formula	symmetry	functional	result
Ag5F4Cl	I4/m	DFT-HSE06	computed bandgap energy 1.50 eV
La4PS7	P-4m2	DFT-HSE06	average DOS within approximately ±0.4 eV of the Fermi level 0.140 states/eV per atom